Computed values

Compound	Case	Method	Remark	Elastic constant C11 [GPa]	Elastic constant C22 [GPa]	Elastic constant C33 [GPa]	Elastic constant C23 [GPa]	Elastic constant C13 [GPa]	Elastic constant C12 [GPa]
polar orthorhombic (Pca21) ZrO2 with Ti on 6.25% of the cation sites	(001) film at -3% biaxial strain, one quasi-random Zr30Ti2O64 cell, single domain, axis 1 the long one and 3 along the polarization as counted from fluorite	LDA	not checked against measurements	484	390	421	164	159	233